- Ti$_{6}$VFe$_{2}$Pt$_{3}$N$_{3}$ (C2/m): r2SCAN theoretical density 9.202 g cm⁻³, average nearest-neighbor distance 2.138 angstrom, lattice constant a 9.636 angstrom, b lattice parameter 5.820 angstrom, cell length c 6.948 angstrom, ∠(a, c) of the conventional cell 94.01 deg
- KAlSeTe (I2$_{1}$2$_{1}$2$_{1}$): HSE06 theoretical density 3.429 g cm⁻³, average nearest-neighbor distance 2.689 angstrom, lattice constant a 7.284 angstrom, b lattice parameter 7.611 angstrom, cell length c 9.528 angstrom, mean bond length at the Se site for 2-fold coordination 2.401 angstrom
- MnFe2C (P21/c): PBEsol theoretical density 8.527 g cm⁻³, average nearest-neighbor distance 1.941 angstrom, lattice constant a 4.350 angstrom, b lattice parameter 4.875 angstrom, cell length c 7.805 angstrom, ∠(a, c) of the conventional cell 122.8 deg
- AgVO$_{3}$ (silver metavanadate) (Im$\bar{3}$): r2SCAN theoretical density 6.623 g cm⁻³, average nearest-neighbor distance 1.993 angstrom, lattice constant a 7.458 angstrom, mean bond length at the Ag site for 4-fold coordination 2.363 angstrom [measured: AgVO3 (orthorhombic): density = 5200 kg/m³]
- ordered LaYAl$_{0.5}$Ga$_{1.5}$ (P$\bar{4}$m2): r2SCAN theoretical density 5.760 g cm⁻³, average nearest-neighbor distance 3.181 angstrom, lattice constant a 5.199 angstrom, cell length c 7.379 angstrom, mean bond length at the Al site for 8-fold coordination 3.196 angstrom, mean bond length at the Ga site for 8-fold coordination 3.185 angstrom
- Zr$_{2}$CoNi$_{2}$PdGe$_{3}$ (Amm2): r2SCAN theoretical density 8.564 g cm⁻³, average nearest-neighbor distance 2.494 angstrom, lattice constant a 3.954 angstrom, b lattice parameter 10.06 angstrom, cell length c 6.660 angstrom, mean bond length at the Pd site for 10-fold coordination 2.728 angstrom
- Sc$_{6}$Bi$_{3}$Te$_{2}$S (C2/m): r2SCAN theoretical density 6.586 g cm⁻³, average nearest-neighbor distance 2.790 angstrom, lattice constant a 7.173 angstrom, b lattice parameter 12.37 angstrom, cell length c 7.139 angstrom, ∠(a, c) of the conventional cell 109.5 deg
- PtPdNi$_{2}$Si$_{4}$ (Pm): r2SCAN theoretical density 8.185 g cm⁻³, average nearest-neighbor distance 2.330 angstrom, lattice constant a 5.358 angstrom, b lattice parameter 3.429 angstrom, cell length c 5.866 angstrom, ∠(a, c) of the conventional cell 90.42 deg
- Co$_{4}$Pd$_{2}$PtMn$_{2}$ (C2/m): PBEsol theoretical density 11.03 g cm⁻³, average nearest-neighbor distance 2.505 angstrom, lattice constant a 11.16 angstrom, b lattice parameter 3.649 angstrom, cell length c 5.885 angstrom, ∠(a, c) of the conventional cell 108.7 deg
- Zr3ScFeCo3 (C2/c): r2SCAN theoretical density 7.076 g cm⁻³, average nearest-neighbor distance 2.745 angstrom, lattice constant a 6.371 angstrom, b lattice parameter 12.74 angstrom, cell length c 6.374 angstrom, ∠(a, c) of the conventional cell 90.24 deg
- Y$_{5}$W$_{2}$S$_{12}$ (C2/m): r2SCAN theoretical density 4.598 g cm⁻³, average nearest-neighbor distance 2.550 angstrom, lattice constant a 14.90 angstrom, b lattice parameter 6.866 angstrom, cell length c 8.869 angstrom, ∠(a, c) of the conventional cell 107.7 deg
- CdMg2O3 (Cmc21): PBEsol theoretical density 4.446 g cm⁻³, average nearest-neighbor distance 2.008 angstrom, lattice constant a 3.398 angstrom, b lattice parameter 18.18 angstrom, cell length c 5.055 angstrom, mean bond length at the Mg site for 4-fold coordination 1.984 angstrom
- Rh$_{6}$NiPt (Cmmm): r2SCAN theoretical density 13.26 g cm⁻³, average nearest-neighbor distance 2.651 angstrom, lattice constant a 5.363 angstrom, b lattice parameter 7.580 angstrom, cell length c 5.367 angstrom, mean bond length at the Ni site for 12-fold coordination 2.672 angstrom
- ordered GeTe$_{0.5}$Se$_{0.5}$ (P2/m): rVV10 theoretical density 5.250 g cm⁻³, average nearest-neighbor distance 2.659 angstrom, mean bond length at the Te site for 3-fold coordination 2.795 angstrom, mean bond length at the Se site for 3-fold coordination 2.626 angstrom
- Ru$_{3}$Cu$_{2}$Al$_{5}$ (P2/m): r2SCAN theoretical density 7.147 g cm⁻³, average nearest-neighbor distance 2.547 angstrom, lattice constant a 6.490 angstrom, b lattice parameter 3.049 angstrom, cell length c 6.643 angstrom, ∠(a, c) of the conventional cell 92.53 deg
- Hf$_{3}$Zr$_{3}$S$_{2}$Se$_{10}$ (Cm): HSE06+D3 theoretical density 6.053 g cm⁻³, average nearest-neighbor distance 2.606 angstrom, lattice constant a 14.15 angstrom, b lattice parameter 11.20 angstrom, cell length c 6.468 angstrom, ∠(a, c) of the conventional cell 117.2 deg